Computed values

W(110)/wz-Al0.67Sc0.33N(0001)/W(110) heterostructure under short-circuit conditions, 8 cation planes thick, ordered alloy with zigzag chains of the rarer cation, bcc W strained to fit the film, abrupt single-domain model, with 2/3 N added for each outermost cation at its top interface, polarized toward the top interface, at the interface that the polarization points toward / r²SCAN+rVV10 (remark: not checked against measurements) / interlayer spacing between the last cation layer of the film and the first electrode layer: 3.02 Å / interface-plane rumpling on the electrode side: 0.14 Å / electrode Bader charge (half nearest the interface): 5.77 e/nm² / average atoms-in-molecules (AIM) charge q(N) of the film's outermost nitrogen: -1.94 e / maximum protrusion of film nitrogen beyond the film's outermost cations: 1.77 Å
short-circuited capacitor of tetragonal P4mm KNbO3(001) with Rh-terminated RhAl(001) electrodes, 16 cation planes thick, ending in NbO2 below and KO above, CsCl-type RhAl strained to fit the film, abrupt single-domain model, polarized toward the top interface, at the interface that the polarization points toward / r²SCAN+rVV10 (remark: not checked against measurements; the electrode is strained by up to 5.6%) / interlayer spacing between the last cation layer of the film and the first electrode layer: 2.50 Å / interface-plane rumpling on the electrode side: 0.20 Å / electrode Bader charge (half nearest the interface): 0.49 e/nm² / average atoms-in-molecules (AIM) charge q(O) of the film's outermost oxygen: -1.13 e / maximum protrusion of film oxygen beyond the film's outermost cations: 0.20 Å
a shorted capacitor of wurtzite Al0.86B0.14N (0001) between N-ended TiN(111) electrodes, 8 cation planes thick, ordered alloy with zigzag chains of the rarer cation, rock-salt TiN strained to fit the film, single domain, at the interface that the polarization points toward / r²SCAN+rVV10 (remark: not checked against measurements; an electrode reconstructed; an interface reacted) / interlayer spacing between the last cation layer of the film and the first electrode layer: 1.88 Å / interface-plane rumpling on the electrode side: 0.08 Å / electrode Bader charge (half nearest the interface): -7.10 e/nm² / average atoms-in-molecules (AIM) charge q(N) of the film's outermost nitrogen: -2.34 e / maximum protrusion of film nitrogen beyond the film's outermost cations: -0.51 Å
metal-ferroelectric-metal stack of (001)-oriented P4mm PbZr0.5Ti0.5O3 and Au(001) electrodes at zero bias, 17 cation planes thick, ending in (Zr,Ti)O2, ordered alloy, fcc Au strained to fit the film, abrupt single-domain model, at the interface that the polarization points away from / r²SCAN+rVV10 (remark: not checked against measurements) / interlayer spacing between the last cation layer of the film and the first electrode layer: 2.55 Å / interface-plane rumpling on the electrode side: 0.00 Å / electrode Bader charge (half nearest the interface): 1.52 e/nm² / average atoms-in-molecules (AIM) charge q(O) of the film's outermost oxygen: -1.18 e / maximum protrusion of film oxygen beyond the film's outermost cations: 0.31 Å
a shorted capacitor of polar (Pca21) HfO2 (111) between Ag(111) electrodes, 6 cation planes thick, fcc Ag strained to fit the film, abrupt single-domain model, polarization counted from cubic fluorite, at the interface that the polarization points away from / r²SCAN+rVV10 (remark: not checked against measurements; the electrode is strained by up to 7.0%; an electrode reconstructed) / interlayer spacing between the last cation layer of the film and the first electrode layer: 3.50 Å / interface-plane rumpling on the electrode side: 1.79 Å / electrode Bader charge (half nearest the interface): 1.04 e/nm² / average atoms-in-molecules (AIM) charge q(O) of the film's outermost oxygen: -1.29 e / maximum protrusion of film oxygen beyond the film's outermost cations: 1.17 Å
wurtzite-type ZnO(0001) capacitor with V-terminated VN(111) electrodes at zero bias, 8 cation planes thick, rock-salt VN strained to fit the film, single domain, at the interface that the polarization points away from / r²SCAN+rVV10 (remark: not checked against measurements; an electrode reconstructed; an interface reacted) / interlayer spacing between the last cation layer of the film and the first electrode layer: 2.60 Å / interface-plane rumpling on the electrode side: 0.02 Å / electrode Bader charge (half nearest the interface): 9.65 e/nm² / average atoms-in-molecules (AIM) charge q(O) of the film's outermost oxygen: -1.24 e / maximum protrusion of film oxygen beyond the film's outermost cations: 1.35 Å
polar o-phase (Pca21) Hf0.5Zr0.5O2 (111) layer between two grounded Rh (111) contacts, 6 cation planes thick, ordered alloy, fcc Rh strained to fit the film, abrupt single-domain model, polarization counted from cubic fluorite, with 1/2 F added for each outermost cation at its top interface, polarized away from the top interface, at the interface that the polarization points away from / r²SCAN+rVV10 (remark: not checked against measurements) / interlayer spacing between the last cation layer of the film and the first electrode layer: 3.50 Å / interface-plane rumpling on the electrode side: 0.13 Å / electrode Bader charge (half nearest the interface): 3.04 e/nm² / average atoms-in-molecules (AIM) charge q(F) of the film's outermost fluorine: -0.78 e / average atoms-in-molecules (AIM) charge q(O) of the film's outermost oxygen: -1.15 e / maximum protrusion of film fluorine beyond the film's outermost cations: 1.21 Å
TiN/o-Hf0.5Zr0.5O2/TiN stack in short circuit ((001)-oriented Pca2_1 film, Ti-terminated (111) electrodes), 8 cation planes thick, ordered alloy, rock-salt TiN strained to fit the film, single domain, polarization counted from cubic fluorite, with Ge in place of all the outermost cations at its top interface, polarized away from the top interface, at the interface that the polarization points toward / r²SCAN+rVV10 (remark: not checked against measurements; an interface reacted; the film became distorted at an interface; the film reconstructed here) / interlayer spacing between the last cation layer of the film and the first electrode layer: 2.66 Å / interface-plane rumpling on the electrode side: 0.16 Å / electrode Bader charge (half nearest the interface): 5.87 e/nm² / average atoms-in-molecules (AIM) charge q(O) of the film's outermost oxygen: -1.41 e / maximum protrusion of film oxygen beyond the film's outermost cations: 1.57 Å
ferroelectric Pca2_1 Hf0.5Zr0.5O2(001) film sandwiched between W(110) electrodes under short-circuit conditions, 8 cation planes thick, ordered alloy, bcc W strained to fit the film, abrupt single-domain model, polarization counted from cubic fluorite, with Zr in place of all the outermost cations at its top interface, polarized toward the top interface, at the interface that the polarization points toward / r²SCAN+rVV10 (remark: not checked against measurements) / interlayer spacing between the last cation layer of the film and the first electrode layer: 2.56 Å / interface-plane rumpling on the electrode side: 0.34 Å / electrode Bader charge (half nearest the interface): 0.00 e/nm² / average atoms-in-molecules (AIM) charge q(O) of the film's outermost oxygen: -1.26 e / maximum protrusion of film oxygen beyond the film's outermost cations: 0.92 Å
TiN/o-ZrO2/TiN stack in short circuit ((001)-oriented Pca2_1 film, Ti-terminated (111) electrodes), 8 cation planes thick, rock-salt TiN strained to fit the film, abrupt single-domain model, polarization counted from cubic fluorite, with 1/2 O added for each outermost cation at its top interface, polarized away from the top interface, at the interface that the polarization points toward / r²SCAN+rVV10 (remark: not checked against measurements; the film reconstructed here) / interlayer spacing between the last cation layer of the film and the first electrode layer: 2.60 Å / interface-plane rumpling on the electrode side: 0.27 Å / electrode Bader charge (half nearest the interface): 5.75 e/nm² / average atoms-in-molecules (AIM) charge q(O) of the film's outermost oxygen: -1.42 e / maximum protrusion of film oxygen beyond the film's outermost cations: 1.52 Å
a shorted capacitor of wurtzite Al0.86B0.14N (0001) between WSi2(110) electrodes, 8 cation planes thick, ordered alloy with zigzag chains of the rarer cation, tetragonal WSi2 strained to fit the film, single domain, at the interface that the polarization points toward / r²SCAN+rVV10 (remark: not checked against measurements; an interface reacted) / interlayer spacing between the last cation layer of the film and the first electrode layer: 2.49 Å / interface-plane rumpling on the electrode side: 0.18 Å / electrode Bader charge (half nearest the interface): -5.14 e/nm² / average atoms-in-molecules (AIM) charge q(N) of the film's outermost nitrogen: -2.35 e / maximum protrusion of film nitrogen beyond the film's outermost cations: -0.03 Å
ferroelectric Pca2_1 HfO2(001) film sandwiched between Zr(0001) electrodes under short-circuit conditions, 8 cation planes thick, hcp Zr strained to fit the film, abrupt single-domain model, polarization counted from cubic fluorite, at the interface that the polarization points away from / r²SCAN+rVV10 (remark: not checked against measurements; the electrode is strained by up to 7.1%; an electrode reconstructed) / interlayer spacing between the last cation layer of the film and the first electrode layer: 2.77 Å / interface-plane rumpling on the electrode side: 1.11 Å / electrode Bader charge (half nearest the interface): 6.52 e/nm² / average atoms-in-molecules (AIM) charge q(O) of the film's outermost oxygen: -1.38 e / maximum protrusion of film oxygen beyond the film's outermost cations: 1.81 Å